Sb4O16NP3 (Cm) by vdW-DF-cx => crystal density 4.27 g cm⁻³, decomposition energy (negative if stable) 119 meV per atom
Mo3Zn2N (P4132), interstitial O by DFT-r2SCAN => binding energy of a single interstitial O atom 0.80 eV, lattice volume expansion due to a single oxygen interstitial 11.1 Å³, change in total magnetic moment of the cell on adding one O atom 0.00 Bohr magnetons
DyLaO3 (Pnma) by DFT-HSE06 (remark: 4f levels left out) => calculated minimum vertical gap between the valence and conduction bands 6.30 eV
B19 RhMo(100) surface by DFT-r2SCAN => surface energy 2.5 J/m2